First-principles data

We ran GGA-PBEsol on KCu<sub>2</sub>S<sub>2</sub> in I4/mmm (wavelength: 1064, thickness: 10) and found that its CIELAB red–green component is -19, its b* (yellowness/blueness) is 20, its chroma C* is 28, its flat-surface solar absorptance is 69 %, its light transmittance τ<sub>v</sub> of a layer of thickness 10 nm under daylight illumination is 70 % and its hyperbolic bandwidth is 0.16 eV.
When SrCu<sub>2</sub>Ga in R-3m (wavelength: 633, thickness: 10) is calculated with r²SCAN+rVV10, the CIELAB red–green component is 8, the b* (yellowness/blueness) is 9, the chroma C* is 12, the flat-surface solar absorptance is 33 %, the light transmittance τ<sub>v</sub> of a layer of thickness 10 nm under daylight illumination is 53 % and the hyperbolic bandwidth is 0.44 eV.
When K<sub>3</sub>Tl<sub>5</sub>Cu<sub>12</sub>Te<sub>16</sub> in P4/mmm (wavelength: 555, thickness: 200) is calculated with GGA-PBEsol, the CIELAB red–green component is -7, the b* (yellowness/blueness) is -8, the chroma C* is 10, the flat-surface solar absorptance is 53 %, the light transmittance τ<sub>v</sub> of a layer of thickness 200 nm under daylight illumination is 1 % and the hyperbolic bandwidth is 0.69 eV.
When Li2PtH2 in I4/mmm (wavelength: 633, thickness: 10) is calculated with r²SCAN, the CIELAB red–green component is -1, the b* (yellowness/blueness) is 4, the chroma C* is 4, the flat-surface solar absorptance is 37 %, the light transmittance τ<sub>v</sub> of a layer of thickness 10 nm under daylight illumination is 82 % and the hyperbolic bandwidth is 2.62 eV.
When Y<sub>2</sub>CuO<sub>2</sub> in I4/mmm (wavelength: 555, thickness: 200) is calculated with GGA-PBEsol, the CIELAB red–green component is -14, the b* (yellowness/blueness) is 2, the chroma C* is 15, the flat-surface solar absorptance is 58 %, the light transmittance τ<sub>v</sub> of a layer of thickness 200 nm under daylight illumination is 1 % and the hyperbolic bandwidth is 1.21 eV.
When Cs<sub>4</sub>C<sub>29</sub> in P2/m (wavelength: 633, thickness: 10) is calculated with GGA-PBEsol, the CIELAB red–green component is 18, the b* (yellowness/blueness) is -7, the chroma C* is 20, the flat-surface solar absorptance is 64 %, the light transmittance τ<sub>v</sub> of a layer of thickness 10 nm under daylight illumination is 88 % and the hyperbolic bandwidth is 0.90 eV.
We ran r²SCAN+rVV10 on rubidium potassium platinum germanide (RbK2PtGe4) in Pmmn, no. 59 (wavelength: 633, thickness: 10) and found that its CIELAB red–green component is 1, its b* (yellowness/blueness) is 0.00, its chroma C* is 1, its flat-surface solar absorptance is 62 %, its light transmittance τ<sub>v</sub> of a layer of thickness 10 nm under daylight illumination is 56 % and its hyperbolic bandwidth is 0.70 eV.